First-principles data

When the initial uptake of bis(cyclopentadienyl)dihydridomolybdenum with no inhibitor on TiN(111), with a full layer of O in the places of the next N, and H on one O in three versus amorphous SiO2 with 4.1 OH per nm² (precursor at 10 Pa) is calculated with transition-state theory on r2SCAN+rVV10 (no better than guessing on published processes) (remark: this method missed its lab check on sticking probabilities; first steps on ideal surfaces, not a film's selectivity; one patch of a glass that a learned potential made; the limits are for a further step that takes 1 s or no time; the slab has a lower form; this approach missed its lab check on selectivity; uptake on SiO2 may be too high; uptake on oxidised TiN is rough), the lower bound of log10 of the oxidized-TiN-to-SiO2 uptake-rate ratio at 150 °C is -9.4, the lower bound of log10 of the oxidized-TiN-to-SiO2 uptake-rate ratio at 250 °C is -3.6, the log10 of the oxidized-TiN/SiO2 uptake rate ratio, upper limit, at 150 °C is -1.9 and the log10 of the oxidized-TiN/SiO2 uptake rate ratio, upper limit, at 250 °C is -1.5.